r2SCAN ΔSCF on r2SCAN+rVV10 geometries predicts that a surface Y atom (bonded to 5 O, and to Cl of the adsorbate; 0.9 Å below the adsorbate-free surface's top heavy atom; one of 3 alike) beside reacted HCl (split into Cl (on Y) and H (on O)) on bare bixbyite Y2O3(111) (coverage 0.52 per nm²) (remark: its lab check passed, but had no case like this; other products may be lower; less sure for a transition metal in a compound) has an Y 3d5/2 binding energy shift relative to the substrate peak of 0.33 eV, an initial-state contribution to the Y 3d5/2 core-level shift relative to the substrate peak of 0.24 eV and a screening component of the substrate-referenced yttrium 3d5/2 binding-energy shift of 0.09 eV.